Relaxed structures from a DFT study of interstitial Au in HfZrO4 (P-1)

They can include metastable forms and reference structures, such as a clean host or a free molecule. Learned potentials proposed many of the starting structures, and made any amorphous part.

A periodic cell (AuHf12O48Zr12, charge +3), relaxed in r2SCAN with forces of up to 0.21 eV/Å left:
73
Lattice="-6.0065 5.1987 -5.2178 -6.0416 -5.2094 -5.2139 -3.3502 0.0228 10.493" pbc="T T T"
O -8.583 -0.851 -7.034
Zr -10.37 0.096 -6.705
Hf -7.468 -2.388 -6.363
O -8.955 1.703 -6.051
O -10.948 -1.31 -5.287
O -6.414 -3.978 -5.186
O -11.338 1.273 -5.121
O -6.171 1.271 -5.034
O -8.125 -1.781 -4.407
O -8.042 3.409 -4.391
Hf -5.031 -2.795 -4.309
Hf -9.857 -2.827 -4.086
Hf -9.841 2.428 -4.094
Zr -12.051 -0.218 -3.669
Zr -6.992 -0.211 -3.685
O -8.7 0.877 -3.449
O -5.418 -1.353 -2.756
O -10.469 -1.351 -2.692
O -5.313 3.842 -2.667
Au -3.026 -2.601 -2.602
O -5.871 -3.857 -2.533
O -10.981 1.375 -2.465
O -5.832 1.364 -2.463
O -7.66 -0.842 -1.76
O -2.476 -0.899 -1.719
O -12.753 -0.836 -1.736
O -7.628 4.34 -1.743
Zr -14.475 0.241 -1.499
Zr -9.39 0.227 -1.487
Zr -4.33 0.254 -1.48
Hf -6.499 -2.383 -1.084
Hf -6.504 2.794 -1.037
O -8.199 -3.444 -0.794
O -3.109 1.736 -0.819
O -8.229 1.763 -0.765
O -10.012 -1.255 -0.078
O -4.872 -1.293 -0.118
O -5.4 1.269 0.148
O -10.537 1.307 0.191
O -7.182 -1.746 0.833
O -12.303 -1.72 0.889
O -7.212 3.461 0.862
Hf -8.907 -2.779 1.106
Hf -8.911 2.398 1.153
Zr -11.081 -0.239 1.552
Zr -6.018 -0.213 1.558
Zr -0.937 -0.225 1.57
O -7.779 -4.321 1.815
O -2.662 0.846 1.803
O -12.933 0.917 1.793
O -7.747 0.86 1.834
O -4.429 -1.361 2.535
O -9.578 -1.349 2.533
O -9.54 3.872 2.599
O -10.096 -3.826 2.737
O -9.99 1.366 2.828
O -4.941 1.367 2.763
O -6.713 -0.869 3.517
Zr -3.359 0.232 3.739
Zr -8.418 0.223 3.755
Hf -5.568 -2.416 4.163
Hf -5.556 2.842 4.157
Hf -10.375 2.81 4.379
O -7.366 -3.399 4.467
O -7.284 1.79 4.484
O -9.237 -1.258 5.105
O -4.072 -1.258 5.189
O -8.995 3.993 5.256
O -4.461 1.322 5.358
O -6.455 -1.685 6.12
Hf -7.942 2.401 6.435
Zr -5.039 -0.083 6.774
O -6.826 0.867 7.108

A periodic cell (AuHf12O48Zr12, charge +1), relaxed in r2SCAN with forces of up to 0.19 eV/Å left:
73
Lattice="-6.0065 5.1987 -5.2178 -6.0416 -5.2094 -5.2139 -3.3502 0.0228 10.493" pbc="T T T"
O -8.528 -0.846 -7.028
Zr -10.282 0.188 -6.708
Hf -7.414 -2.388 -6.322
Hf -7.264 2.877 -6.126
O -9.03 1.736 -6.001
O -10.915 -1.266 -5.29
O -6.355 -3.933 -5.129
O -11.381 1.28 -5.089
O -6.236 1.283 -5.059
O -8.106 -1.752 -4.383
O -8.072 3.441 -4.313
Hf -4.908 -2.796 -4.211
Hf -9.827 -2.811 -4.092
Hf -9.83 2.387 -4.106
Zr -12.035 -0.21 -3.658
Zr -6.947 -0.204 -3.671
O -8.67 0.87 -3.398
O -10.461 -1.355 -2.689
O -5.355 -1.355 -2.72
O -5.323 3.81 -2.653
O -5.866 -3.835 -2.48
O -5.822 1.339 -2.461
O -10.965 1.378 -2.467
O -7.64 -0.86 -1.752
O -12.73 -0.849 -1.7
O -7.611 4.346 -1.725
O -2.408 -0.749 -1.643
Zr -9.37 0.217 -1.479
Zr -4.227 0.226 -1.472
Zr -14.466 0.232 -1.442
Hf -6.472 -2.374 -1.058
Hf -6.443 2.806 -1.045
O -8.183 -3.46 -0.773
O -8.179 1.763 -0.771
O -3.094 1.804 -0.796
O -10.027 -1.32 -0.091
O -4.881 -1.279 -0.089
O -10.469 1.212 0.132
O -5.367 1.287 0.148
O -7.207 -1.728 0.831
O -12.303 -1.854 0.878
O -7.182 3.469 0.862
Hf -8.909 -2.809 1.12
Hf -8.884 2.419 1.121
Zr -11.17 -0.35 1.501
Zr -6.023 -0.205 1.533
Zr -0.881 -0.209 1.586
O -13.123 0.623 1.697
O -7.76 0.887 1.841
O -2.63 0.868 1.822
O -7.746 -4.308 1.859
Au -11.768 2.362 2.023
O -9.582 -1.342 2.518
O -4.443 -1.345 2.529
O -9.444 3.915 2.602
O -10.061 -3.81 2.77
O -10.036 1.395 2.826
O -4.933 1.351 2.763
O -6.766 -0.88 3.42
Zr -3.337 0.223 3.747
Zr -8.459 0.228 3.752
Hf -5.582 -2.351 4.126
Hf -5.562 2.79 4.157
O -7.31 -3.4 4.485
O -7.289 1.732 4.479
O -9.204 -1.259 5.135
O -4.05 -1.293 5.173
O -9.064 3.973 5.255
O -4.443 1.271 5.374
O -6.546 -1.454 5.944
Hf -8.023 2.377 6.415
Zr -5.074 -0.123 6.846
O -6.83 0.914 7.138

A periodic cell (AuHf12O48Zr12, charge -1), relaxed in r2SCAN with forces of up to 0.11 eV/Å left:
73
Lattice="-6.0065 5.1987 -5.2178 -6.0416 -5.2094 -5.2139 -3.3502 0.0228 10.493" pbc="T T T"
O -8.53 -0.859 -7.026
Zr -10.284 0.19 -6.739
Hf -7.41 -2.415 -6.356
Hf -7.273 2.815 -6.237
O -9.018 1.671 -5.954
O -10.921 -1.266 -5.299
O -6.331 -3.93 -5.138
O -11.388 1.28 -5.094
O -6.203 1.277 -5.029
O -8.124 -1.744 -4.386
O -8.059 3.423 -4.351
Hf -9.821 -2.818 -4.094
Hf -9.813 2.375 -4.111
Zr -12.035 -0.213 -3.655
Zr -6.949 -0.198 -3.696
O -8.653 0.885 -3.376
O -10.454 -1.359 -2.698
O -5.349 -1.315 -2.749
O -5.336 3.798 -2.663
O -5.858 -3.821 -2.508
O -5.835 1.344 -2.451
O -10.95 1.376 -2.459
O -7.648 -0.884 -1.791
O -7.611 4.326 -1.76
O -12.721 -0.86 -1.708
O -2.393 -0.697 -1.59
Zr -9.364 0.214 -1.475
Zr -4.214 0.24 -1.475
Zr -14.488 0.219 -1.447
Hf -6.478 -2.387 -1.096
Hf -6.455 2.804 -1.039
O -8.17 -3.501 -0.796
O -3.097 1.823 -0.786
O -8.15 1.727 -0.747
O -10.016 -1.343 -0.106
O -4.876 -1.306 -0.124
O -10.406 1.163 0.135
O -5.346 1.287 0.131
O -7.25 -1.715 0.724
O -12.281 -1.846 0.872
O -7.194 3.483 0.857
Hf -8.932 -2.85 1.105
Hf -8.899 2.38 1.181
Zr -11.151 -0.329 1.527
Zr -6.01 -0.249 1.464
Zr -0.874 -0.228 1.539
O -13.164 0.538 1.68
O -7.651 0.904 1.844
O -2.616 0.862 1.798
O -7.717 -4.283 1.871
Au -11.841 2.311 1.966
O -9.587 -1.392 2.499
O -4.408 -1.337 2.508
O -9.396 3.907 2.604
O -10.057 -3.848 2.761
O -4.917 1.34 2.757
O -9.815 1.309 2.897
O -6.806 -1.07 3.169
Zr -3.342 0.199 3.737
Zr -8.317 0.159 3.806
Hf -5.603 -2.321 4.17
Hf -5.539 2.787 4.162
O -7.28 -3.428 4.508
O -7.238 1.72 4.498
O -9.273 -1.277 5.107
O -4.02 -1.327 5.148
O -9.069 3.949 5.22
O -4.433 1.228 5.363
O -6.733 -1.07 5.58
Hf -8.207 -2.697 6.241
Hf -8.019 2.385 6.413
Zr -5.18 -0.264 6.825
O -6.823 0.967 7.191

A periodic cell (AuHf12O48Zr12, charge -3), relaxed in r2SCAN with forces of up to 0.33 eV/Å left:
73
Lattice="-6.0065 5.1987 -5.2178 -6.0416 -5.2094 -5.2139 -3.3502 0.0228 10.493" pbc="T T T"
O -8.549 -0.834 -7.006
Zr -10.275 0.211 -6.712
Hf -7.647 -2.533 -6.381
Hf -7.32 2.785 -6.308
O -9.136 1.806 -6.064
O -10.913 -1.303 -5.308
O -6.481 1.289 -5.178
O -6.256 -4.035 -5.053
O -11.393 1.274 -5.069
O -8.24 -1.734 -4.424
O -8.132 3.49 -4.39
Hf -9.814 2.4 -4.118
Hf -9.851 -2.877 -4.009
Zr -6.872 -0.274 -3.79
Zr -12.053 -0.223 -3.681
O -8.648 0.881 -3.436
O -5.373 -1.49 -2.663
O -10.473 -1.36 -2.68
O -3.107 1.844 -2.691
O -5.358 3.831 -2.679
O -5.82 1.329 -2.478
O -10.945 1.368 -2.472
O -5.869 -3.9 -2.438
O -7.641 -0.903 -1.801
O -12.694 -0.787 -1.757
O -2.384 -0.807 -1.768
O -7.634 4.292 -1.704
Zr -4.14 0.257 -1.581
Zr -9.338 0.207 -1.527
Zr -14.469 0.182 -1.397
Hf -6.452 -2.382 -1.054
Hf -6.429 2.779 -1.054
O -8.16 1.725 -0.776
O -8.167 -3.455 -0.721
O -2.943 1.397 -0.371
O -10.004 -1.277 -0.111
O -4.898 -1.252 -0.073
O -10.451 1.24 0.103
O -5.402 1.308 0.174
O -12.383 -1.614 0.738
O -7.197 -1.733 0.854
O -7.183 3.433 0.871
Hf -8.912 -2.783 1.148
Hf -8.913 2.355 1.14
Zr -11.164 -0.194 1.521
Zr -6.022 -0.214 1.573
Zr -0.906 -0.247 1.564
O -7.762 -4.35 1.814
O -12.983 0.786 1.829
O -7.78 0.836 1.826
O -2.574 0.923 2.021
O -9.64 -1.334 2.442
O -4.423 -1.344 2.554
O -9.392 3.779 2.637
O -10.142 1.37 2.707
O -9.919 -3.828 2.849
O -4.951 1.334 2.802
O -6.753 -0.904 3.475
Zr -8.602 0.166 3.768
Zr -3.328 0.231 3.816
Hf -5.563 -2.404 4.204
Hf -5.59 2.843 4.163
O -7.371 1.916 4.333
O -7.294 -3.455 4.445
O -9.404 -1.475 5.003
O -3.964 -1.268 5.196
O -9.121 3.9 5.224
O -4.457 1.341 5.41
Au -7.315 -0.103 6.104
O -6.139 -2.065 6.172
Hf -8.076 -2.865 6.34
Hf -7.953 2.399 6.375
Zr -4.887 -0.133 6.905

A periodic cell (AuHf12O48Zr12, charge -3, atomic moments summing to 1.5 μB), relaxed in r2SCAN with forces of up to 0.33 eV/Å left:
73
Lattice="-6.0065 5.1987 -5.2178 -6.0416 -5.2094 -5.2139 -3.3502 0.0228 10.493" pbc="T T T"
O -8.553 -0.863 -7.013
Zr -10.268 0.198 -6.7
Hf -7.593 -2.509 -6.361
Hf -7.322 2.79 -6.3
O -9.116 1.777 -6.044
O -10.911 -1.302 -5.304
O -6.425 1.303 -5.169
O -11.387 1.273 -5.058
O -6.254 -4.018 -5.044
O -8.219 -1.73 -4.421
O -8.126 3.484 -4.388
Hf -9.813 2.398 -4.106
Hf -9.838 -2.872 -4.024
Zr -6.866 -0.262 -3.753
Zr -12.05 -0.219 -3.674
O -8.646 0.883 -3.425
O -10.474 -1.361 -2.68
O -5.35 3.813 -2.683
O -5.401 -1.519 -2.637
O -5.853 1.325 -2.466
O -10.943 1.384 -2.456
O -5.862 -3.924 -2.426
O -7.657 -0.91 -1.792
O -12.692 -0.769 -1.751
O -2.432 -0.84 -1.755
O -7.635 4.288 -1.714
Zr -4.164 0.255 -1.58
Zr -9.341 0.22 -1.511
Zr -14.464 0.196 -1.398
Hf -6.433 2.78 -1.052
Hf -6.462 -2.393 -1.044
O -8.162 1.732 -0.77
O -8.156 -3.485 -0.716
O -2.938 1.437 -0.413
O -10.005 -1.262 -0.104
O -4.899 -1.266 -0.061
O -10.456 1.246 0.113
O -5.387 1.304 0.161
O -12.387 -1.621 0.73
O -7.218 -1.72 0.825
O -7.177 3.439 0.877
Hf -8.918 -2.787 1.147
Hf -8.923 2.38 1.14
Zr -11.168 -0.202 1.518
Zr -0.901 -0.252 1.571
Zr -6.018 -0.227 1.552
O -7.752 -4.333 1.826
O -12.981 0.773 1.843
O -7.776 0.842 1.803
O -2.573 0.922 2.006
O -9.641 -1.331 2.458
O -4.421 -1.335 2.559
O -9.422 3.805 2.622
O -10.135 1.375 2.714
O -9.92 -3.827 2.847
O -4.95 1.33 2.792
O -6.791 -0.956 3.4
Zr -8.56 0.191 3.725
Zr -3.338 0.229 3.809
Hf -5.568 -2.381 4.23
Hf -5.58 2.846 4.154
O -7.384 1.952 4.274
O -7.294 -3.453 4.474
O -9.359 -1.436 5.035
O -3.94 -1.277 5.195
O -9.126 3.92 5.215
O -4.433 1.378 5.396
Au -7.344 -0.124 6.058
O -6.13 -2.082 6.217
Hf -8.074 -2.876 6.375
Hf -7.962 2.386 6.357
Zr -4.962 -0.128 6.909
O -6.461 1.791 7.731

A periodic cell (AuHf12O48Zr12, charge -2, atomic moments summing to 0.8 μB), relaxed in r2SCAN with forces of up to 0.33 eV/Å left:
73
Lattice="-6.0065 5.1987 -5.2178 -6.0416 -5.2094 -5.2139 -3.3502 0.0228 10.493" pbc="T T T"
O -8.489 -0.822 -6.966
Zr -10.204 0.27 -6.796
Hf -7.521 2.75 -6.361
Hf -7.36 -2.391 -6.318
O -9.022 1.561 -5.731
O -10.938 -1.254 -5.316
O -6.43 -3.872 -5.17
O -6.257 1.233 -5.067
O -11.433 1.312 -5.091
O -8.151 -1.717 -4.407
O -8.204 3.503 -4.416
Hf -9.853 -2.783 -4.135
Hf -9.844 2.362 -4.056
Zr -12.06 -0.213 -3.697
Zr -6.933 -0.247 -3.677
O -8.626 0.913 -3.293
O -5.372 -1.391 -2.709
O -10.458 -1.323 -2.699
O -5.424 3.72 -2.694
O -5.855 -3.877 -2.505
O -5.848 1.297 -2.456
O -10.984 1.352 -2.457
O -12.812 -0.932 -1.841
O -2.545 -0.862 -1.823
O -7.652 4.338 -1.806
O -7.659 -0.884 -1.747
Zr -9.376 0.238 -1.455
Zr -4.258 0.212 -1.503
Hf -6.469 -2.403 -1.08
Hf -6.466 2.829 -1.077
O -3.099 1.788 -0.851
O -8.209 -3.434 -0.804
O -8.174 1.749 -0.766
O -4.911 -1.276 -0.106
O -10.023 -1.238 -0.069
O -5.381 1.301 0.128
O -10.508 1.376 0.15
O -7.229 -1.729 0.838
Au -13.405 -0.199 0.783
O -7.22 3.501 0.793
O -12.125 -2.056 0.994
Hf -8.971 -2.785 1.107
Hf -8.92 2.428 1.112
Zr -6.046 -0.191 1.515
Zr -0.911 -0.215 1.456
Zr -11.052 -0.076 1.694
O -7.802 -4.318 1.772
O -7.744 0.907 1.804
O -2.646 0.9 1.768
O -12.455 1.693 2.372
O -4.463 -1.33 2.513
O -9.623 3.882 2.452
O -9.503 -1.335 2.582
O -10.144 -3.798 2.703
O -4.936 1.406 2.734
O -9.927 1.386 2.83
O -6.692 -0.75 3.432
Zr -8.565 -4.964 3.681
Zr -3.343 0.244 3.694
Zr -8.445 0.227 3.793
Hf -5.6 -2.33 4.13
Hf -5.553 2.828 4.187
O -7.397 -3.238 4.269
O -7.295 1.79 4.463
O -9.355 3.857 5.05
O -3.993 -1.242 5.099
O -9.158 -1.253 5.182
O -4.45 1.268 5.307
O -6.377 -1.586 5.924
Hf -7.989 -2.815 6.322
Hf -8.06 2.319 6.374
Zr -5.151 -0.189 6.72
O -6.955 0.8 7.045

A periodic cell (AuHf12O48Zr12, atomic moments summing to 0.8 μB), relaxed in r2SCAN with forces of up to 0.11 eV/Å left:
73
Lattice="-6.0065 5.1987 -5.2178 -6.0416 -5.2094 -5.2139 -3.3502 0.0228 10.493" pbc="T T T"
O -8.531 -0.839 -7.021
Zr -10.292 0.196 -6.716
Hf -7.416 -2.392 -6.333
Hf -7.278 2.837 -6.18
O -9.024 1.687 -5.938
O -10.919 -1.259 -5.29
O -6.356 -3.93 -5.13
O -11.392 1.284 -5.085
O -6.222 1.283 -5.042
O -8.114 -1.743 -4.377
O -8.069 3.437 -4.326
Hf -4.903 -2.753 -4.232
Hf -9.824 -2.809 -4.085
Hf -9.825 2.383 -4.097
Zr -6.953 -0.192 -3.673
Zr -12.039 -0.209 -3.648
O -8.665 0.882 -3.367
O -10.457 -1.352 -2.684
O -5.364 -1.328 -2.73
O -5.331 3.81 -2.653
O -5.868 -3.821 -2.485
O -5.833 1.348 -2.452
O -10.966 1.377 -2.458
O -7.646 -0.86 -1.751
O -12.729 -0.852 -1.694
O -7.61 4.347 -1.733
O -2.409 -0.721 -1.612
Zr -9.373 0.224 -1.464
Zr -4.226 0.239 -1.47
Zr -14.48 0.228 -1.435
Hf -6.48 -2.376 -1.066
Hf -6.453 2.81 -1.037
O -8.188 -3.466 -0.779
O -8.175 1.758 -0.757
O -3.098 1.821 -0.789
O -10.022 -1.316 -0.083
O -4.879 -1.287 -0.1
O -10.461 1.217 0.146
O -5.356 1.294 0.144
O -7.219 -1.732 0.805
O -12.292 -1.841 0.886
O -7.185 3.475 0.868
Hf -8.921 -2.823 1.126
Hf -8.893 2.405 1.158
Zr -11.163 -0.32 1.527
Zr -6.014 -0.22 1.508
Zr -0.882 -0.217 1.565
O -13.163 0.581 1.673
O -7.7 0.894 1.826
O -2.627 0.868 1.815
O -7.743 -4.305 1.864
Au -11.874 2.324 2.035
O -9.585 -1.359 2.519
O -4.42 -1.341 2.532
O -9.428 3.917 2.605
O -10.063 -3.821 2.774
O -4.924 1.353 2.767
O -9.881 1.362 2.854
O -6.77 -0.934 3.322
Zr -3.341 0.217 3.75
Zr -8.409 0.214 3.769
Hf -5.588 -2.334 4.146
Hf -5.549 2.794 4.171
O -7.309 -3.403 4.486
O -7.258 1.721 4.499
O -9.236 -1.256 5.124
O -4.036 -1.305 5.175
O -9.071 3.96 5.238
O -4.441 1.255 5.381
O -6.611 -1.309 5.795
Hf -8.02 2.387 6.418
Zr -5.114 -0.189 6.851
O -6.83 0.941 7.166

A periodic cell (AuHf12O48Zr12, charge +2, atomic moments summing to 0.9 μB), relaxed in r2SCAN with forces of up to 0.22 eV/Å left:
73
Lattice="-6.0065 5.1987 -5.2178 -6.0416 -5.2094 -5.2139 -3.3502 0.0228 10.493" pbc="T T T"
O -8.577 -0.856 -7.039
Zr -10.346 0.131 -6.714
Hf -7.453 -2.384 -6.364
Hf -7.079 2.789 -6.108
O -8.943 1.64 -5.94
O -10.944 -1.292 -5.291
O -6.402 -3.969 -5.18
O -11.359 1.278 -5.114
O -6.178 1.271 -5.031
O -8.124 -1.763 -4.408
O -8.045 3.414 -4.357
Hf -9.849 -2.817 -4.088
Hf -9.834 2.401 -4.089
Zr -12.054 -0.217 -3.669
Zr -6.98 -0.211 -3.675
O -8.681 0.883 -3.395
O -5.413 -1.35 -2.757
O -10.471 -1.35 -2.691
O -5.315 3.836 -2.664
Au -3.025 -2.603 -2.603
O -5.877 -3.85 -2.523
O -10.981 1.369 -2.465
O -5.824 1.358 -2.455
O -7.662 -0.851 -1.753
O -12.759 -0.843 -1.733
O -2.415 -0.803 -1.662
O -7.623 4.344 -1.737
Zr -14.49 0.234 -1.5
Zr -9.391 0.231 -1.475
Zr -4.287 0.247 -1.474
Hf -6.495 -2.383 -1.082
Hf -6.487 2.799 -1.039
O -8.205 -3.441 -0.794
O -8.217 1.762 -0.76
O -3.111 1.773 -0.814
O -10.025 -1.259 -0.078
O -4.87 -1.296 -0.117
O -5.385 1.273 0.148
O -10.54 1.31 0.188
O -7.193 -1.746 0.829
O -12.299 -1.758 0.885
O -7.205 3.456 0.864
Hf -8.923 -2.784 1.11
Hf -8.915 2.398 1.153
Zr -11.122 -0.232 1.545
Zr -6.019 -0.217 1.545
Zr -0.92 -0.219 1.571
O -12.994 0.818 1.733
O -7.787 -4.329 1.808
O -7.747 0.866 1.824
O -2.652 0.856 1.803
O -4.429 -1.355 2.535
O -9.585 -1.344 2.525
O -9.533 3.864 2.593
O -10.094 -3.821 2.735
O -9.996 1.364 2.828
O -4.939 1.365 2.761
O -6.73 -0.87 3.464
Zr -8.43 0.225 3.746
Zr -3.356 0.231 3.739
Hf -5.576 -2.387 4.16
Hf -5.561 2.832 4.158
O -7.364 -3.401 4.428
O -7.285 1.776 4.479
O -9.232 -1.256 5.102
O -4.051 -1.263 5.185
O -9.008 3.983 5.251
O -4.466 1.307 5.361
O -6.468 -1.624 6.01
Hf -8.331 -2.775 6.179
Hf -7.957 2.398 6.434
Zr -5.064 -0.116 6.784
O -6.832 0.871 7.111

A periodic cell (AuHf12O48Zr12, charge +3), relaxed in r2SCAN with forces of up to 0.16 eV/Å left:
73
Lattice="-6.0065 5.1987 -5.2178 -6.0416 -5.2094 -5.2139 -3.3502 0.0228 10.493" pbc="T T T"
O -8.532 -0.849 -7.023
Zr -10.277 0.226 -6.705
Hf -7.434 -2.413 -6.293
Hf -7.39 2.817 -6.261
O -9.105 1.766 -6.018
O -10.925 -1.288 -5.319
O -6.291 1.282 -5.157
O -6.284 -3.933 -5.084
O -11.401 1.276 -5.076
O -8.138 -1.771 -4.405
O -8.111 3.456 -4.383
Hf -9.857 -2.819 -4.12
Hf -4.79 -2.848 -4.105
Hf -9.834 2.384 -4.105
Hf -4.791 2.49 -4.117
Zr -12.05 -0.238 -3.689
Zr -6.949 -0.23 -3.712
O -8.652 0.864 -3.429
O -10.454 -1.381 -2.702
O -5.306 -1.339 -2.742
O -5.339 3.872 -2.701
O -5.867 -3.831 -2.475
O -10.945 1.326 -2.479
O -5.771 1.36 -2.525
O -7.608 -0.873 -1.781
O -2.454 -0.829 -1.787
O -7.634 4.332 -1.756
O -12.729 -0.886 -1.726
Zr -9.337 0.195 -1.508
Zr -4.264 0.178 -1.496
Zr -14.405 0.235 -1.39
Hf -11.53 -2.364 -1.071
Hf -6.462 -2.391 -1.057
Hf -6.452 2.815 -1.076
O -8.182 -3.44 -0.772
O -8.173 1.738 -0.797
O -3.093 1.733 -0.842
O -10.037 -1.277 -0.094
O -4.889 -1.267 -0.09
O -10.502 1.273 0.109
O -5.389 1.265 0.127
O -12.41 -1.764 0.814
O -7.184 3.437 0.832
O -7.188 -1.728 0.876
Hf -8.885 -2.796 1.116
Hf -8.897 2.384 1.079
Zr -11.272 -0.224 1.487
Zr -6.014 -0.178 1.533
Zr -0.943 -0.196 1.543
O -7.785 -4.357 1.848
O -7.822 0.837 1.827
O -12.951 0.893 1.823
O -2.672 0.869 1.815
O -9.666 -1.352 2.476
O -4.509 -1.361 2.56
O -9.425 3.802 2.627
O -10.212 1.421 2.683
O -10.004 -3.833 2.839
O -4.973 1.336 2.782
O -6.87 -0.913 3.516
Zr -8.834 0.206 3.553
Zr -3.328 0.23 3.75
Hf -5.49 -2.491 4.154
O -7.328 1.726 4.402
O -7.261 -3.429 4.504
O -9.219 -1.27 5.118
O -3.991 -1.281 5.191
O -9.132 3.947 5.203
Au -6.816 0.006 5.267
O -4.41 1.294 5.413
O -6.301 -1.712 6.13
Zr -4.795 -0.179 6.977
O -6.761 0.93 7.015

A periodic cell (AuHf12O48Zr12, charge +2, atomic moments summing to 0.9 μB), relaxed in r2SCAN with forces of up to 0.16 eV/Å left:
73
Lattice="-6.0065 5.1987 -5.2178 -6.0416 -5.2094 -5.2139 -3.3502 0.0228 10.493" pbc="T T T"
O -8.447 -0.891 -7.031
Zr -10.187 0.173 -6.754
Hf -7.292 2.787 -6.321
O -9.023 1.729 -6.06
O -10.878 -1.305 -5.347
O -6.231 -3.951 -5.112
O -11.34 1.241 -5.142
O -6.228 1.242 -5.125
O -8.039 -1.76 -4.42
O -8.022 3.409 -4.406
Hf -9.747 2.361 -4.171
Hf -9.733 -2.824 -4.145
Zr -12.097 -0.251 -3.762
Zr -6.859 -0.235 -3.722
O -8.662 0.803 -3.462
O -10.501 -1.378 -2.777
O -5.319 -1.38 -2.691
O -5.259 3.809 -2.737
O -11.03 1.381 -2.557
O -5.78 -3.881 -2.509
O -5.813 1.31 -2.469
O -7.723 -1.007 -1.851
O -12.721 -0.872 -1.776
O -2.45 -0.879 -1.778
O -7.512 4.343 -1.764
Zr -9.619 0.178 -1.706
Zr -14.458 0.212 -1.46
Zr -4.169 0.204 -1.495
Hf -6.352 -2.488 -1.087
Hf -6.363 2.823 -1.108
O -8.22 1.798 -0.907
O -2.98 1.744 -0.821
O -8.104 -3.462 -0.746
O -10.047 -1.304 -0.136
O -4.824 -1.299 -0.059
Au -7.648 -0.006 0.014
O -10.477 1.265 0.094
O -5.257 1.27 0.164
O -7.198 3.43 0.775
O -12.322 -1.773 0.855
O -7.089 -1.818 0.929
Hf -8.938 -2.849 1.137
Hf -8.953 2.461 1.121
Zr -11.132 -0.234 1.527
Zr -0.844 -0.243 1.493
Zr -5.68 -0.215 1.739
O -7.786 -4.368 1.799
O -12.85 0.848 1.813
O -2.585 0.834 1.805
O -7.577 0.981 1.888
O -9.489 -1.339 2.499
O -9.523 3.853 2.542
O -4.268 -1.413 2.59
O -9.983 1.35 2.723
O -10.042 -3.838 2.768
O -4.803 1.345 2.809
O -6.64 -0.842 3.491
Zr -8.441 0.203 3.754
Zr -3.205 0.219 3.795
Hf -10.648 -2.39 4.175
Hf -5.553 -2.397 4.207
Hf -5.569 2.791 4.178
O -7.276 -3.446 4.443
O -7.259 1.721 4.459
O -9.07 3.917 5.144
O -9.075 -1.276 5.156
O -3.962 -1.273 5.175
O -4.422 1.272 5.381
O -6.281 -1.76 6.092
Hf -8.011 -2.82 6.354
Hf -8.004 2.38 6.351
Zr -5.118 -0.204 6.786
O -6.853 0.861 7.068

A periodic cell (AuHf12O48Zr12, charge +2, atomic moments summing to 0.9 μB), relaxed in r2SCAN with forces of up to 0.22 eV/Å left:
73
Lattice="-6.0065 5.1987 -5.2178 -6.0416 -5.2094 -5.2139 -3.3502 0.0228 10.493" pbc="T T T"
O -8.501 -0.87 -7.009
Zr -10.208 0.221 -6.725
Hf -7.355 -2.391 -6.312
Hf -7.329 2.815 -6.313
O -9.056 1.765 -5.995
O -11.007 -1.26 -5.36
O -6.314 -3.902 -5.059
O -6.226 1.293 -5.109
O -11.3 1.295 -5.004
O -8.234 -1.631 -4.463
O -8.012 3.414 -4.365
Hf -9.726 2.383 -4.033
Zr -6.821 -0.125 -3.685
Zr -6.856 4.95 -3.719
Zr -12.104 -0.189 -3.649
O -8.596 0.858 -3.362
O -10.538 -1.328 -2.734
O -5.282 -1.334 -2.655
O -5.314 3.856 -2.732
Au -8.09 -2.669 -2.635
O -5.822 1.374 -2.514
O -5.764 -3.837 -2.417
O -10.942 1.363 -2.428
O -2.467 -0.831 -1.754
O -7.654 4.36 -1.804
O -12.785 -0.834 -1.727
O -7.544 -0.835 -1.686
Zr -9.4 0.246 -1.461
Zr -4.199 0.24 -1.528
Zr -14.517 0.245 -1.446
Hf -6.529 2.836 -1.122
Hf -6.201 -2.376 -0.855
O -8.22 1.767 -0.788
O -3.108 1.818 -0.832
O -8.055 -3.547 -0.711
O -9.987 -1.286 -0.093
O -4.775 -1.221 0.008
O -5.477 1.265 0.071
O -10.5 1.281 0.169
O -7.205 3.462 0.832
O -7.159 -1.762 0.888
O -12.307 -1.735 0.857
Hf -4.069 2.441 0.936
Hf -8.951 -2.784 1.152
Hf -8.923 2.399 1.151
Zr -11.14 -0.199 1.57
Zr -6.027 -0.199 1.609
O -2.749 0.762 1.663
O -12.874 0.875 1.846
O -7.763 0.867 1.833
O -7.798 -4.3 1.851
O -9.548 3.869 2.546
O -4.428 -1.359 2.585
O -9.549 -1.346 2.558
O -4.949 1.379 2.725
O -10.1 -3.817 2.78
O -10.056 1.372 2.786
O -6.728 -0.838 3.512
Zr -3.413 0.147 3.748
Zr -8.47 0.242 3.765
Hf -5.598 -2.396 4.206
Hf -5.573 2.845 4.158
O -7.278 1.779 4.447
O -7.337 -3.422 4.483
O -9.166 -1.253 5.208
O -4.014 -1.272 5.167
O -9.102 3.962 5.164
O -4.429 1.295 5.346
O -6.313 -1.737 6.114
Hf -8.032 -2.786 6.397
Hf -7.991 2.437 6.352
Zr -5.122 -0.196 6.792
O -6.862 0.891 7.05
